Computed values

r2SCAN+rVV10//rev-vdW-DF2 gives Al(CH$_{3}$)$_{3}$Cl(ads) → Al(CH$_{3}$)$_{3}$(ads) + Cl(ads) on Al/Cu-terminated θ-CuAl$_{2}$(101) (remark: the same calculation in rev-vdW-DF2 missed its lab check; only an estimate, as no saddle converged) an activation barrier relative to the adsorbed reactant of 0.17 eV.

RPBE//rev-vdW-DF2 gives the dissociation of adsorbed BF$_{3}$ into adsorbed BF$_{2}$ and F on Rh(100) an activation barrier relative to the adsorbed reactant of 1.14 eV and an E$_{TS}$ − E(gas-phase reactant) of 1.24 eV.

optB88-vdW//rev-vdW-DF2 gives the reaction chd* → cyclo[CH2CHCHCHCHCH]* + H* on Ru(0001) precovered with 1.9 (Cp) per nm² (1.59 nm² cell, chd: 1,3-cyclohexadiene) (remark: the same calculation in rev-vdW-DF2 missed its lab check on clean surfaces' barriers) an activation barrier relative to the adsorbed reactant of 0.18 eV.

r2SCAN+rVV10//rev-vdW-DF2 predicts that HCOOH* → HCOO* + H* on acac-precovered Ir(111) (3.1 acac/nm²) (1.61 nm² cell, acac: acetylacetonate) (remark: the same calculation in rev-vdW-DF2 missed its lab check on clean surfaces' barriers; the layer rearranges into a lower form than its reference; the layer has a lower arrangement that the search missed; counts from the reactant's rearranged layer; the top may be too high, as its layer is in a higher form than the reactant's; the search may have missed a lower arrangement of the layer) has an activation barrier relative to the adsorbed reactant of 0.59 eV.

r2SCAN+rVV10//rev-vdW-DF2 gives the reaction Cu(acac)2* → Cu(acac)* + acac* on Al/Cu-terminated η2-CuAl(001) (axes b < c < a) (acac: acetylacetonate) (remark: the same calculation in rev-vdW-DF2 missed its lab check; it probably has a faster way to split) an activation barrier relative to the adsorbed reactant of 0.41 eV and an E$_{TS}$ − E(gas-phase reactant) of -4.16 eV.

rev-vdW-DF2 predicts that Al(CH$_{3}$)ClF* → Al(CH$_{3}$)Cl* + F* on the Al-terminated D0₂₃ ZrAl$_{3}$(110) surface (remark: this method missed its lab check) has an activation barrier relative to the adsorbed reactant of 0.48 eV and an E$_{TS}$ − E(gas-phase reactant) of -1.51 eV.

optB88-vdW//rev-vdW-DF2 predicts that the reaction CoCp(CO)2* → Co(CO)2* + (Cp)* on Si-terminated CoSi2(111) precovered with 2.7 N(CH3)2 per nm² (supercell area of 1.49 nm²) (remark: the same calculation in rev-vdW-DF2 missed its lab check on clean surfaces' barriers; a lower path may have been missed; the saddle is mainly another motion than the bond's breaking; DFT didn't follow the whole path) has an activation barrier relative to the adsorbed reactant of 1.00 eV and an E$_{TS}$ − E(gas-phase reactant) of -0.33 eV.

rev-vdW-DF2 predicts that H transfer to the surface (SiH$_{4}$* → SiH$_{3}$* + H*) on the Si-terminated NbSi$_{2}$(10$\bar{1}$2) slab with a preadsorbed Br layer of 6.5 atoms nm⁻² (supercell area of 1.53 nm²) (remark: this method missed its lab check on clean surfaces' barriers; the surface itself rearranges) has an activation barrier relative to the adsorbed reactant of 0.61 eV, a reverse activation barrier from the separately adsorbed products of 0.85 eV and an E$_{TS}$ − E(gas-phase reactant) of 0.40 eV.

rev-vdW-DF2 predicts that the elementary step SiH$_{2}$Cl$_{2}$* → SiH$_{2}$Cl* + Cl* on NiSi(111) (Ni/Si termination, PF$_{3}$ precoverage 2.6 nm⁻²) (supercell area of 1.16 nm²) (remark: this method missed its lab check on clean surfaces' barriers; the saddle is mainly another motion than the bond's breaking) has an activation barrier relative to the adsorbed reactant of 0.59 eV, a reverse activation barrier from the separately adsorbed products of 2.04 eV and an E$_{TS}$ − E(gas-phase reactant) of 0.24 eV.

optB88-vdW//rev-vdW-DF2 predicts that the SiHCl$_{3}$* → SiCl$_{3}$* + H* step on a RhSi(011) surface (MnP type, b < a < c) terminated by Si and precovered with 12.6 Si atoms per nm² (supercell area of 1.58 nm²) (remark: the same calculation in rev-vdW-DF2 missed its lab check on clean surfaces' barriers; the search may have missed a lower arrangement of the layer) has an activation barrier relative to the adsorbed reactant of 0.39 eV and an E$_{TS}$ − E(gas-phase reactant) of -0.15 eV.

rev-vdW-DF2 predicts that the dissociation of adsorbed CHCCC into adsorbed CCCC and H on the Al/Ru-terminated RuAl(110) surface (remark: this method missed its lab check) has an activation barrier relative to the adsorbed reactant of 0.64 eV.

r2SCAN+rVV10//rev-vdW-DF2 predicts that CH$_{3}$CH$_{2}$OH* → CH$_{3}$CH$_{2}$O* + H* on acac-precovered Mo(110) (2.3 acac/nm²) (1.75 nm² cell, acac: acetylacetonate) (remark: the same calculation in rev-vdW-DF2 missed its lab check on clean surfaces' barriers; the layer has a lower arrangement that the search missed; the barrier may be too high, as the path starts above the reactants' lowest state) has an activation barrier relative to the adsorbed reactant of 0.67 eV and a reverse activation barrier from the separately adsorbed products of 2.27 eV.